Computed values

When a freestanding HfO2 membrane with (001) faces and 2 cation layers, derived from the polar oIII polymorph (Pca2_1) (bulk P along [001], H2O surface density of 2 per 26 Å² on each of the two faces) is calculated with HSE06 on r2SCAN+rVV10 geometries (remark: not checked against measurements), the energy of the parent bulk crystal relative to the bulk monoclinic (P21/c) phase is 72.4 meV per cation.